DFT results

Compound  Space group  System  Method  Remark  Result
molybdenum mononitride  Pnma, #62  Fe at an interstitial site (Fe_i)  r2SCAN  -  QTAIM atomic charge q(Fe) 0.42 e; magnetic moment on the Fe atom 0 μB; trace of the relaxation volume tensor 11.6 Å³; closest Fe-N contact 1.79 Å
Ni2Si  Pnma  Fe on Ni's site, the lowest of the inequivalent sites  r2SCAN  -  QTAIM atomic charge q(Fe) 0.18 e; magnetic moment on the Fe atom 2.04 μB; trace of the relaxation volume tensor 1.3 Å³; closest Fe-Si contact 2.34 Å; closest Fe-Ni contact 2.55 Å
tungsten mononitride  Pm-3m, #221  Fe substituting for N (FeN)  r2SCAN  -  QTAIM atomic charge q(Fe) 0.57 e; magnetic moment on the Fe atom 2.77 μB; trace of the relaxation volume tensor 4.8 Å³; closest Fe-N contact 2.11 Å; closest Fe-W contact 2.64 Å
tantalum disilicide  P6222, #180  Fe at an interstitial site (Fe_i)  r2SCAN  -  QTAIM atomic charge q(Fe) -1.67 e; magnetic moment on the Fe atom 0.9 μB; trace of the relaxation volume tensor 13.7 Å³; closest Fe-Si contact 2.11 Å; closest Fe-Ta contact 2.67 Å
MoP  P-6m2  Fe on P's site  r2SCAN  -  QTAIM atomic charge q(Fe) 0.10 e; magnetic moment on the Fe atom 2.85 μB; trace of the relaxation volume tensor 2.1 Å³; closest Fe-Mo contact 2.52 Å; closest Fe-P contact 3.12 Å
an extra Fe atom in amorphous HfO2  -  charge 0, mean over cells' lowest sites  r2SCAN  a learned potential made the glass; charge or spin leaves the guest in some cells  Bader effective charge of Fe, positive for electron loss 0.69 e; net spin magnetization 2.5 μB
titanium diboride  P6/mmm, #191  Fe substituting for B (FeB)  r2SCAN  -  QTAIM atomic charge q(Fe) -0.72 e; magnetic moment on the Fe atom 1.20 μB; trace of the relaxation volume tensor 10.2 Å³; closest Fe-B contact 1.89 Å; closest Fe-Ti contact 2.40 Å
extra Fe atom in organosilicate glass (SiCOH) with CH2 as a quarter of its bridges  -  charge +1, mean over cells' lowest sites  r2SCAN  the glass is a bond-switching model  Bader effective charge of Fe, positive for electron loss 0.83 e; net spin magnetization 3 μB